Calculated properties

| Compound | Space group | Functional | B_0 [GPa] |
|---|---|---|---|
| VCuCdO₄ | Cm | PET-OMat-S (machine-learned potential) | 114 |